compound, case, functional, remark, "N 1s core ionization energy (relative to the vacuum level of the surface with no adsorbate, calibrated using one experimental peak) [eV]", N 1s binding energy shift relative to the substrate peak [eV]
β-Si3N4(0001) with 6.0 NH2 and 6.0 NH per nm², "N atom (in ClH7HfN3Si; bonded to 2 H, Si and Hf) of the adsorbed product of the step Hf-N-H* + SiH2Cl2 → Hf-N-SiH2Cl* + HCl (earlier: HfCl4 binds at N-H and loses Cl as HCl, then NH3 replaces the grafted group's Cl with NH2, releasing HCl (three times)), coverage 0.67 per nm²", PBEsol ΔSCF on r2SCAN+rVV10 geometries, "its lab check passed, but had no case like this; the product may have lower forms", 402.04, 1.49